At the r²SCAN+rVV10 level, KAcS2 (Fd-3m) shows a rigidity modulus of 25 GPa and a modulus of elasticity in tension of 61 GPa. At the r2SCAN level, GaAl4N5 (R3m) shows a rigidity modulus of 128 GPa and a modulus of elasticity in tension of 319 GPa. According to r2SCAN, LiHf2Co2CuSn2 (R3m) has a rigidity modulus of 63 GPa and a modulus of elasticity in tension of 165 GPa. At the r2SCAN level, ScO2 (C2/m) shows a rigidity modulus of 95 GPa and a modulus of elasticity in tension of 244 GPa. At the r²SCAN+rVV10 level, Rb2GeBr6 (Fm-3m) shows a rigidity modulus of 9 GPa and a modulus of elasticity in tension of 24 GPa. According to r2SCAN, Ca4InO5 (I4/m) has a rigidity modulus of 66 GPa and a modulus of elasticity in tension of 167 GPa. At the PBEsol level, V2CoNi (P4/mmm) shows a rigidity modulus of 87 GPa and a modulus of elasticity in tension of 233 GPa. According to PBEsol, CsNb6S8 (P-6) has a rigidity modulus of 67 GPa and a modulus of elasticity in tension of 167 GPa. According to r²SCAN+U, nickel bromate (Pa-3) has a rigidity modulus of 11 GPa and a modulus of elasticity in tension of 30 GPa. At the r2SCAN level, Cd2PI (I-42d) shows a rigidity modulus of 12 GPa and a modulus of elasticity in tension of 31 GPa. At the r2SCAN level, Tc5Si3 (Pbam) shows a rigidity modulus of 62 GPa and a modulus of elasticity in tension of 172 GPa. According to r2SCAN, Ag2AuSn5P6 (I-42m) has a rigidity modulus of 30 GPa and a modulus of elasticity in tension of 78 GPa. At the r²SCAN+rVV10 level, LaAcO2Te (I4mm) shows a rigidity modulus of 36 GPa and a modulus of elasticity in tension of 93 GPa. According to r2SCAN, PtTl2 (I4/mcm) has a rigidity modulus of 22 GPa and a modulus of elasticity in tension of 61 GPa. At the r²SCAN+rVV10 level, Rb12Th6Se19 (P-1) shows a rigidity modulus of 16 GPa and a modulus of elasticity in tension of 41 GPa. According to r2SCAN, Be2AlCN (R3m) has a rigidity modulus of 168 GPa and a modulus of elasticity in tension of 393 GPa.